First-principles data

| formula | symmetry | system | functional | result |
|---|---|---|---|---|
| InGa5PAs5 | #8 | - | GFN1-xTB (tight binding) | aggregate shear-wave velocity V_S 2.375 km/s; Debye temperature from elastic wave velocities 274.1 K |
| CdHgZn2Te4 (010) | #8 | film thickness 6.6 Å | HSE06 hybrid DFT | calculated band gap 2.42 eV |
| Sr2InGa3O8 | #166 | - | HSE06 hybrid DFT | bulk elastic modulus 147 GPa |
| Au6Ag2Ge | #65 | - | DFT (PBEsol) | formation enthalpy 0.02 eV per atom |